Computed values

r²SCAN with HSE06's shift run on Y₀.₇Ba₀.₃Ox glass (remark: a learned potential made the glass) finished: calculated band gap energy by the Tauc method = 4.54 eV, refractive index n at λ = 633 nm = 1.951
r²SCAN with HSE06's shift run on Si₀.₆Na₀.₃Zr₀.₁Ox glass (remark: a learned potential made the glass) finished: calculated band gap energy by the Tauc method = 5.92 eV, refractive index n at λ = 633 nm = 1.574
r²SCAN with HSE06's shift run on In–Ge–Se glass (9 at.% In, 38 at.% Ge and 53 at.% Se) (remark: a learned potential made the glass; this method failed a lab check: Tauc gap, between like materials) finished: calculated band gap energy by the Tauc method = 0.929 eV
r²SCAN with HSE06's shift run on In–Ge–Te–S glass (19 at.% In, 24 at.% Ge, 51 at.% Te and 6 at.% S) (remark: a learned potential made the glass; this method failed a lab check: Tauc gap, between like materials) finished: calculated band gap energy by the Tauc method = 0.600 eV
r²SCAN with HSE06's shift run on Ge–Sb–Te–Se glass (29 at.% Ge, 26 at.% Sb, 18 at.% Te and 27 at.% Se) (remark: a learned potential made the glass; this method failed a lab check: Tauc gap, between like materials) finished: calculated band gap energy by the Tauc method = 0.534 eV
r²SCAN with HSE06's shift run on amorphous Hf44Al34Ta22 oxide (remark: a learned potential made the glass) finished: calculated band gap energy by the Tauc method = 5.05 eV, refractive index n at λ = 633 nm = 1.994
r²SCAN with HSE06's shift run on Ta₀.₆₉La₀.₃₁Ox glass (remark: a learned potential made the glass) finished: calculated band gap energy by the Tauc method = 4.93 eV, refractive index n at λ = 633 nm = 2.054
r²SCAN with HSE06's shift run on Nb₀.₇Ge₀.₁₇Ti₀.₁₃Ox glass (remark: a learned potential made the glass) finished: calculated band gap energy by the Tauc method = 4.24 eV, refractive index n at λ = 633 nm = 2.091